DFT results

According to DD-r2SCAN, a Li–Hf defect pair (Li(Zn)–Hf(In)) in InGaZnO₄ (P2/m) (chemically ordered cations, lowest-energy relaxed structure in each charge state) (remark: not checked against measurements) has a transition level above valence band (+1/0) of 0.84 eV, a pressure coefficient of the transition level's height above the valence band (+1/0) of -20 meV/GPa and a pressure coefficient of the transition level's depth below the conduction band (+1/0) of 43 meV/GPa.
At the DFT-r2SCAN level, a vanadium dopant on a Sn site in rutile SnO₂ shows a distance from the V atom to its nearest neighbour, O (charge 0) of 1.96 Å and a displacement of the V atom from the lattice site (charge 0) of 0.00 Å.
According to ωB97M-V//r2SCAN+rVV10, the reaction Zr* + CO(g) → Zr(CO)* at a top Zr atom (originally bonded to 6 F) on β-ZrF₄ (100) surface (1.54 nm² slab cell) (remark: not checked against measurements) has a reaction energy of the ligand's uptake of -0.44 eV.
At the HISS level, an As dangling bond (backed by one Al, one Ga and one In) near the interface of Al2O3 on As-terminated In0.5Ga0.5As(001) (1.1 Å into the In0.5Ga0.5As from interface 1, the upper As-terminated (001) face of In0.5Ga0.5As against Al2O3, total charge 0, reaction: among the atoms of As• + HF, a step that breaks F-H and forms As-H) (remark: one path at one site in one model; not checked against measurements) shows a reaction energy (final less initial state) of -0.81 eV.
At the transition-state theory on r2SCAN+rVV10 level, the reaction MoOCl4 → MoOCl3* + Cl* (opening one of the surface's Si-O bonds) on amorphous SiO2 with 4.1 Si-CH3 per nm² (1.45 nm² cell, gas at 10 Pa) (remark: this method missed its lab check on sticking probabilities; a higher saddle may lie on the way; may include the release of crowding strain; one patch of a glass that a learned potential made; the slab may have a lower form; with estimated vibrations) shows a log10 of the prefactor of the reaction from the adsorbed state in s⁻¹ (250 °C) of 12.7 and a log10 of the rate constant of the reaction from the adsorbed state in s⁻¹ (250 °C) of -0.6.
At the ωB97M-V without VV10//ωB97X-D3(BJ) level, gaseous NEt (name: ethylnitrene) shows a dipole moment of 2.26 D.
According to PBEsol ΔSCF on r2SCAN+rVV10 geometries, a Cl atom (in Cl2Ga; bonded to Ga, and to Al of the surface) of reacted GaCl3 (split into Cl2Ga (on Al and Ni) and Cl (on Al and Ni)) on clean NiAl(110) slab (adsorbate coverage of 1.08 per nm²) (remark: its lab check passed, but had no case like this; other products may be lower) has a core-level Cl 2p3/2 binding energy (from the Fermi level, calibrated to one measured line) of 198.66 eV.
At the DFT-r2SCAN level, a Ga atom (bonded to 4 O; 3.93 Å from the defect) at interstitial H (charge -1; as H on metal; nearest metals Zn at 1.7 Å, In at 2.0 Å, Ga at 2.7 Å, In at 3.2 Å and In at 3.3 Å) in amorphous phase of In-Ga-Zn-O with 2:1:1 cation stoichiometry (remark: not checked against measurements; a learned potential made the glass; usually not the lowest form at this charge; without the cell's charged background, about 0.2 eV higher per unit of positive charge; with the core hole its sign may differ) shows an initial-state Ga 1s binding-energy shift (relative to its element's mean in the defect-free film) of 0.14 eV and an initial-state Ga 1s binding-energy shift (relative to the same atom without the defect) of -0.09 eV.
According to r2SCAN+rVV10, the reaction HCOOH → O2CH* + H* (by O-H scission) on clean (110) surface of tungsten (in-plane cell area 1.13 nm²) (remark: not checked against measurements) has a reaction energy (from the separated reactants to the adsorbed products) of -3.17 eV.
At the B3LYP-D4/C-PCM level, aqueous Hf(OH)3-OSi(OH)3 (before any attack on the bond shown by the dash) shows a Hf-O distance (bond to the leaving group) of 1.987 Å.
According to ωB97M-V//ωB97X-D3(BJ), the gas-phase unimolecular decomposition of the Fe(CO)₅ cation to the Fe(CO)₄ cation and neutral CO (remark: not checked against measurements; far from the other functionals; the double hybrid and the other functionals disagree; may be wrong, to judge by measurements; a ground state's spin is unsure) has a dissociation energy at 0 K of 0.99 eV.
According to r2SCAN ΔSCF on r2SCAN+rVV10 geometries, a C atom (bonded to 3 H and C; 2.7 Å above the adsorbate-free surface's top heavy atom) of intact adsorbed AlEt3 on bare C54-TiSi2(001) (coverage 0.64 per nm²) (remark: not checked against measurements; the thin slab distorts; the surface is metastable, as it has a lower form) has a core-level C 1s binding-energy shift (relative to C bonded to 3 H and C in gaseous AlEt3, after adding the adsorbate-free surface's work function) of -1.59 eV, an initial-state part of the C 1s shift (relative to C bonded to 3 H and C in gaseous AlEt3, after adding the adsorbate-free surface's work function) of 0.87 eV and a final-state (screening) part of the C 1s shift (relative to C bonded to 3 H and C in gaseous AlEt3, after adding the adsorbate-free surface's work function) of -2.46 eV.
At the DFT-r2SCAN level, Ge-substituted Pca2₁ ZrO₂, 9.38% of cation sites (fully relaxed, single Zr₂₉Ge₃O₆₄ SQS) (remark: the polar phase is strongly distorted) shows a mean static permittivity (at fixed strain) of 33.6, a static permittivity along the long axis a (at fixed strain) of 20.5, a static permittivity along b (at fixed strain) of 35.9 and a static permittivity along the polar axis c (at fixed strain) of 44.3.
At the DFT-r2SCAN level, polar orthorhombic (Pca21) HfO2 with Al on 6.25% of the cation sites and compensating vacancies on 1.56% of the O sites (stress-free, one quasi-random Hf30Al2O63 cell, lowest unconstrained path found for polarization reversal in 32 formula units) (remark: not checked against measurements; may be too low; the saddle is unconfirmed) shows a switching barrier of 36.9 meV per formula unit.
At the ωB97M-V//ωB97X-D3(BJ) level, the gas-phase reaction Si(CH3)3(N(CH3)2) + SiH3OH → Si(CH3)3(OSiH3) + HN(CH3)2 (second reactant: a molecular model of a lone silanol, in its smallest model; surface modeled: silica) shows a Eckart tunneling factor at the highest transition state (100 °C) of 1, a Eckart tunneling factor at the highest transition state (200 °C) of 1, a Eckart tunneling factor at the highest transition state (300 °C) of 1 and a Eckart tunneling factor at the highest transition state (400 °C) of 1.
At the optB88-vdW//r2SCAN+rVV10 level, phenol adsorbed on clean (110) surface of molybdenum (in-plane cell area 1.12 nm²) (remark: not checked against measurements) shows a molecular adsorption energy (negative if bound) of -2.48 eV.